Calculated properties

## Ge2PBr, I substituting for Br in a sheet, 1 in 8
r2SCAN meta-GGA results
remark: doubtful
ionisation energy: 5.4 eV

## CaMg₂Sb₂ (No. 164), (0001) face, 14.9 Å thick
r2SCAN meta-GGA results
ionisation energy: 4.0 eV

## Br₆Mg₂Sn (No. 12), 2D slab, number of layers: 2
PBE+D3 results
ionisation energy: 6.3 eV

## cesium hexachlorotellurate(IV) (No. 225), (111) face, 17.4 Å thick
DFT (PBEsol) results
ionisation energy: 6.1 eV

## GaAl4P5 (Imm2), (100) surface, 3.9 Å film
DFT (PBEsol) results
ionisation energy: 5.9 eV

## AsIn₅N₂P₂ (No. 119), (100) face, 5.9 Å thick
DFT (PBEsol) results
ionisation energy: 4.7 eV

## cubic boron monoarsenide (No. 216), (110) face, 10.2 Å thick
r2SCAN meta-GGA results
ionisation energy: 5.4 eV

## hexagonal indium mononitride, (101̄0) face, 9.3 Å thick
DFT (PBE) results
ionisation energy: 5.1 eV

## TiSiO4 (Cmmm), (100) surface, 12.5 Å film
HSE06 hybrid DFT results
ionisation energy: 8.7 eV

## 4H-stannic sulfide, 2D slab, number of layers: 4
PBE+D3(BJ) results
remark: doubtful
ionisation energy: 6.6 eV
expt.: SnS2 (P-3m1): ionisation energy 6.44 eV (single crystal, 300 K, slight surface contamination, possible band bending, XPS)

## BiO₄PS₄Ta₂ (No. 8), 2D slab, number of layers: 2
rev-vdW-DF2 results
remark: doubtful
ionisation energy: 6.1 eV

## CdMgTe₂ (No. 160), (112̄0) face, 7.0 Å thick
r²SCAN+rVV10 results
ionisation energy: 5.8 eV